Simulation summary

CoMg₄ [C2/c, no. 15] / HSE06 (remark: doubtful: it includes the strain energy of another functional's geometry) / formation energy from the elements 0.06 eV per atom
Au₄TiMg [P4/mmm, no. 123] / optB86b-vdW (remark: doubtful: it includes the strain energy of another functional's geometry) / formation energy from the elements -0.46 eV per atom